Compound	Space group	Case	Theory	Energy relative to the unstrained cell [meV/atom]	Mean in-plane stress, positive in tension [GPa]
In2SeS	P-3m1	(0001) in-plane biaxial strain of -4.5%, no out-of-plane cell relaxation	PET-OMAD-S+D3(BJ) (machine-learned potential)	36.57	-5.489